Computed values

Compound, Space group, System, Method, Remark, Result, experimental value
ringwoodite (magnesium orthosilicate), -, -, PBEsol, -, "lowest Γ-point phonon frequency excluding acoustic modes (imaginary reported as negative) 201.7 cm-1; κl,avg (300 K) 31.79 W m-1 K-1; isotropic average of the lattice thermal conductivity tensor at 300 K in the absence of isotopic disorder 32.74 W m-1 K-1", "Mg2SiO4 (forsterite, Pnma): thermal conductivity 3.336 W/(m K) (ceramic)"
Ga2In2BAs5, I-4m2, [110] axis strained uniaxially by +4.5%, r2SCAN, -, lowest Γ-point phonon frequency excluding acoustic modes (imaginary reported as negative) 45.61 cm-1, -
SnAuBa, P6_3/mmc, -, PET-MAD-S 1.6 (machine-learned potential), -, lowest Γ-point phonon frequency excluding acoustic modes (imaginary reported as negative) 44.15 cm-1, -
lead(II) oxide, I4/m, -, r2SCAN, -, "lowest Γ-point phonon frequency excluding acoustic modes (imaginary reported as negative) 25.78 cm-1; κl,avg (300 K) 3.429 W m-1 K-1; c-axis κ_lat at 300 K 9.100 W m-1 K-1; isotropic average of the lattice thermal conductivity tensor at 300 K in the absence of isotopic disorder 3.435 W m-1 K-1", "PbO (phase not stated): thermal conductivity 2.9 W/(m K) (polycrystal, 311 K), thermal conductivity 2.77 W/(m K) (ceramic, 310.9 K, bulk density 7.98 g/cm3)"
Y2ZnCo3, R-3m, -, PET-OMat-S (machine-learned potential), -, lowest Γ-point phonon frequency excluding acoustic modes (imaginary reported as negative) 90.01 cm-1, -
Al2InAs3, Imm2, "-3.6% (001) biaxial strain, out-of-plane dimension fixed", PET-MAD-S 1.6 (machine-learned potential), -, lowest Γ-point phonon frequency excluding acoustic modes (imaginary reported as negative) 62.76 cm-1, -
Mo3Ti3Sb2, R32, -, PET-OMat-S (machine-learned potential), -, lowest Γ-point phonon frequency excluding acoustic modes (imaginary reported as negative) 110.1 cm-1, -
Sn2ZnCdSb4, I-4, -, SevenNet-l3i5 (machine-learned potential), -, lowest Γ-point phonon frequency excluding acoustic modes (imaginary reported as negative) 26.55 cm-1, -
PtMg3Si3Ge2, P-62m, -, PBEsol, -, lowest Γ-point phonon frequency excluding acoustic modes (imaginary reported as negative) 48.34 cm-1, -
SnNi2Sc2, Cmmm, -, PBEsol, -, lowest Γ-point phonon frequency excluding acoustic modes (imaginary reported as negative) 99.67 cm-1, -
Ag5Sr, F-43m, -, LDA, -, lowest Γ-point phonon frequency excluding acoustic modes (imaginary reported as negative) 62.94 cm-1, -
tetraarsenic triselenide, R-3m, at 4.5 GPa, r2SCAN+D3(BJ), -, lowest Γ-point phonon frequency excluding acoustic modes (imaginary reported as negative) 41.69 cm-1, -
HgCdZn2S3Se, Pm, "biaxial ε∥ = +1.2%, (001) plane", HSE06, -, lowest Γ-point phonon frequency excluding acoustic modes (imaginary reported as negative) 33.60 cm-1, -
In3AlZn2Ta6, I4mm, -, PBEsol, -, lowest Γ-point phonon frequency excluding acoustic modes (imaginary reported as negative) 57.34 cm-1, -
SnNi2Au2Sb, I4mm, -, r2SCAN, -, lowest Γ-point phonon frequency excluding acoustic modes (imaginary reported as negative) 49.78 cm-1, -
Zn3Hg4CdTe8, R3m, -, PBEsol, -, "lowest Γ-point phonon frequency excluding acoustic modes (imaginary reported as negative) 13.70 cm-1; κl,avg (300 K) 1.557 W m-1 K-1; κph(300 K) perpendicular to the c axis 1.673 W m-1 K-1; c-axis κ_lat at 300 K 1.325 W m-1 K-1; isotropic average of the lattice thermal conductivity tensor at 300 K in the absence of isotopic disorder 1.570 W m-1 K-1", -
InZn2CoMg2, C2/m, -, r2SCAN, -, lowest Γ-point phonon frequency excluding acoustic modes (imaginary reported as negative) 51.35 cm-1, -
C2Cl4S2, P2_1/c, -, optB88-vdW, -, lowest Γ-point phonon frequency excluding acoustic modes (imaginary reported as negative) 28.46 cm-1, -
Cu4AuHf, F-43m, at 8 GPa, PBEsol, -, lowest Γ-point phonon frequency excluding acoustic modes (imaginary reported as negative) 115.5 cm-1, -
3R-NbS2, R3m, +1.5% shear strain between [11-20] and [1-100], rVV10, -, lowest Γ-point phonon frequency excluding acoustic modes (imaginary reported as negative) 201.7 cm-1, -
Al4NAs3, Amm2, "biaxial ε∥ = +1%, (010) plane", GFN1-xTB (tight binding), doubtful: it relaxed to a cell whose proportions differ from the given one's by over 8%, lowest Γ-point phonon frequency excluding acoustic modes (imaginary reported as negative) 22.64 cm-1, -
pyrite-type SnO2, Pa-3, +1% uniaxial strain along [111], PET-MAD-S 1.6 (machine-learned potential), -, lowest Γ-point phonon frequency excluding acoustic modes (imaginary reported as negative) 107.9 cm-1, -
Hg2CdMgTe4, Pm, -, r2SCAN, -, lowest Γ-point phonon frequency excluding acoustic modes (imaginary reported as negative) 18.61 cm-1, -
MoTiS2Te2, P3m1, -, HSE06+D3(BJ), -, lowest Γ-point phonon frequency excluding acoustic modes (imaginary reported as negative) 35.87 cm-1, -
monoclinic Cu2SiS3, Cc, +3.6% uniaxial strain along [001], r2SCAN+D4, -, lowest Γ-point phonon frequency excluding acoustic modes (imaginary reported as negative) 73.78 cm-1; average ε∞ 8.208; orientationally averaged refractive index in the long-wavelength limit 2.865, -
CsCl-type ruthenium aluminide, -, "biaxial ε∥ = +0.75%, (110) plane", HSE06, -, lowest Γ-point phonon frequency excluding acoustic modes (imaginary reported as negative) 301.5 cm-1, -
Ca2AsPS6, R3, "biaxial ε∥ = -0.5%, (0001) plane", r2SCAN+D3(BJ), -, lowest Γ-point phonon frequency excluding acoustic modes (imaginary reported as negative) 40.36 cm-1, -
ThCr2Si2-type Co2SrSi2, I4/mmm, -, SevenNet-l3i5 (machine-learned potential), -, lowest Γ-point phonon frequency excluding acoustic modes (imaginary reported as negative) 133.0 cm-1, -
SnVZr, P4/nmm, -, PBEsol, -, lowest Γ-point phonon frequency excluding acoustic modes (imaginary reported as negative) 79.37 cm-1, -
ordered Mg0.25Hg0.75S, P3m1, -, LDA, -, lowest Γ-point phonon frequency excluding acoustic modes (imaginary reported as negative) 22.50 cm-1, -
HfTiGeSi3, C2, -, PBEsol, -, lowest Γ-point phonon frequency excluding acoustic modes (imaginary reported as negative) 127.8 cm-1; electron-phonon coupling constant λ 0.322; electron mean free path at 300 K 11.07 nm, -
Zn2CdMgSe4, I-42m, -, r2SCAN, -, "lowest Γ-point phonon frequency excluding acoustic modes (imaginary reported as negative) 60.32 cm-1; κl,avg (300 K) 7.561 W m-1 K-1; κph(300 K) perpendicular to the c axis 7.782 W m-1 K-1; c-axis κ_lat at 300 K 7.120 W m-1 K-1; isotropic average of the lattice thermal conductivity tensor at 300 K in the absence of isotopic disorder 7.836 W m-1 K-1", -